Calculated properties

When TiPt2Be in P63/mmc, hexagonal is calculated with r2SCAN, the formation energy is -0.8 eV per atom.
We ran r2SCAN+rVV10 on NbReO4Br4 in C2, monoclinic and found that its density is 4.89 g/cm³, its energy above competing phases is 37 meV/atom and its cohesive energy is 4.68 eV/atom.
When Fr4CsAgBi2 in R-3m is calculated with r2SCAN+rVV10, the density is 6.64 g/cm³ and the energy above competing phases is 1 meV/atom.
Experimentally, NiAl (Pm-3m) has a formation enthalpy of -117 kJ/mol. When CsCl-type nickel monoaluminide is calculated with PBEsol, the formation energy is -0.7 eV per atom.
When Sr2ScRuO6 in P21/c is calculated with r2SCAN+rVV10, the density is 5.52 g/cm³, the energy above competing phases is -77 meV/atom and the cohesive energy is 6.03 eV/atom.
We ran PBE on Fe2(PO4)F3 in C2, monoclinic and found that its magnetic moment is 0.0 μB per atom.
We ran r2SCAN+rVV10 on PbMgSiTe4 in I-4, tetragonal and found that its volume is 32 Å³ per atom.
When HfTiMo in P4122 is calculated with PBE, the bulk modulus is 140 GPa.